HfCu4Si2 (P42/mnm) by r2SCAN meta-GGA → avg. Bader vol. (Hf) 14.1 Å^3, avg. Bader vol. (Cu) 12.1 Å^3, avg. Bader vol. (Si) 15.3 Å^3
hexagonal YPd2Ag3 (P6/mmm, hexagonal) by r2SCAN meta-GGA → reflectance dip wavelength 530 nm, dip reflectivity R_dip 45 %
Ag2HgSnI6 (P1), 119Sn Mössbauer spectrum by r2SCAN+rVV10 → chemical isomer shift of tin relative to SnO2 or CaSnO3 3.98 mm/s, quadrupole splitting (QS) at the Sn site -0.16 mm/s, EFG Vzz (Sn) 1.77 ×10²¹ V/m², quadrupole asymmetry parameter for tin 0.70
tetragonal Y2Cu3Zn4Al (P-4m2, tetragonal) by r2SCAN meta-GGA → 4d-projected local density of states at the Fermi level per eV per yttrium atom 1.03, 3d-projected local density of states at the Fermi level per eV per copper atom 0.11, 3d-projected local density of states at the Fermi level per eV per zinc atom 0.012, 3p-projected local density of states at the Fermi level per eV per aluminum atom 0.63
orthorhombic CsRbAgSb (Ama2, orthorhombic) by r2SCAN+rVV10 → unsigned quadrupole coupling constant (QCC) of Rb 7.13 MHz, highest nuclear quadrupole resonance frequency of rubidium 3.60 MHz, EFG Vzz (Ag) -19.3 ×10²¹ V/m², quadrupole asymmetry parameter for silver 0.02, EFG Vzz (Sb) -9.40 ×10²¹ V/m², quadrupole asymmetry parameter for antimony 0.68
tetragonal NiPdAu2 (P4/mmm, tetragonal) by r2SCAN meta-GGA → ρλ figure of merit along the worst transport axis 20.9 ×10⁻¹⁶ Ω m²
monoclinic Sc3SnTe2 (C2/m, monoclinic) by r2SCAN+rVV10 → minimum Sc–Sn interatomic distance 2.87 Å, minimum Sc–Te interatomic distance 2.93 Å
Sc2Mg (P-3m1) by r2SCAN meta-GGA → ρλ figure of merit along the worst transport axis 30.9 ×10⁻¹⁶ Ω m², transport spin polarization Pt -53 %